First-principles data

Within GGA-PBEsol, AuPdNiGa (Pmmm) (remark: doubtful: it relaxed to a cell whose proportions differ from the given one's by over 8%; without LO-TO splitting) is found to have an ω_max(Γ) of 224 cm⁻¹.